InGa3AlSb5 in Cm, (010) surface, 6.6 Å film by r²SCAN+D3(BJ) → ionization potential (IP) 4.9 eV
Mg₂CdHgSe₄ in I4̄ by PET-OMAD-S (machine-learned potential) → formation energy -0.8 eV atom⁻¹
D019 Ni₃In(0001) surface, 6.2 Å film by optB88-vdW (remark: doubtful) → spin polarisation in the vicinity of the Fermi level -53.68 %
Ru₂CuAl₃(010) surface in Cmmm, 18.7 Å film by DFT-r2SCAN → work function φ 4.8 eV
BaYPt₂P₂(112̄0) surface in P3̄m1, 8.2 Å film by HSE12s (remark: doubtful: it includes the strain energy of another functional's geometry) → surface energy γ 1.2 J/m²
MgTaRh2 in P4/mmm, Nb substituting for Ta, 1 in 8 by DFT-PBEsol → a-axis lattice constant 3.026 Å, c-axis lattice parameter 6.671 Å, avg. dopant–NN distance (8 neighbors) 2.755 Å, ΔV_atom/V_atom -0.365 %
AlInCu in Ima2 by vdW-DF → DOS near E_F (about ±0.4 eV) 0.377 states/eV per atom, enthalpy of mixing ΔH_mix from the I4/mcm end members Al₂Cu and In₂Cu 78.42 meV per atom
Y₄As₂SbBi in P2/m by DFT-PBEsol → cell volume per atom 26 Å³ per atom
RuIr₃ in P6₃/mmc by DFT-HSE06 → DOS near E_F (about ±0.4 eV) 0.869 states/eV per atom
Co₆Ga₅Al in Cmmm, neutral missing cobalt atom (next to 1 Al and 7 Ga), 36-atom cell by GAM → DOS near E_F (about ±0.4 eV) 0.553 states/eV per atom
LiCu₃MnSe₄ in P4̄3m by HISS → largest atomic spin magnetic moment 4.187 μB
BaAg₄As₂ in P4₂/mnm by HISS → DOS near E_F (about ±0.4 eV) 0.125 states/eV per atom
CrAl(010) surface in Pnma, 4.1 Å film by DFT-r2SCAN → magnetic moment 0.6 Bohr magnetons per atom
TaMoS3Se in Cm, sheet, 1 layer by HSE06+D3(BJ) → calculated band-gap energy 0.0 eV
Ga₆N₅Sb in Pm, neutral missing nitrogen atom (site 5 of 5), 24-atom cell by DFT-r2SCAN → DOS near E_F (about ±0.4 eV) 0.084 states/eV per atom
TiVW(100) surface in P4/nmm, 6.2 Å film by DFT-r2SCAN → mean nearest-neighbour (NN) spacing 2.568 Å, film thickness t from the outermost nuclear positions 4.533 Å, shortest interatomic distance d_min 2.431 Å